ZrN (P63/mmc), (10-10) surface, 5.5 Å film
functional: PBE
remark: doubtful: it includes the strain energy of another functional's geometry
γ_surf: 1.49 J/m^2

hcp Cd (0001) surface, 13.2 Å film
functional: r²SCAN
work function φ: 3.92 eV
expt.: Cd (P63/mmc): work function = 4.1 eV (value at 0 K)